scandium monobismuthide (ScBi) (space group Fm-3m), at the lattice parameters of ScSb by LDA → incompressibility 92 GPa
Ca3Ag3PBi2 (space group P-6) by PET-OMat-S (machine-learned potential) → incompressibility 49 GPa
Ta3W4 (space group R3) by EAM (force field) → incompressibility 255 GPa
TiPtSi (space group F-43m) by optB88-vdW → incompressibility 165 GPa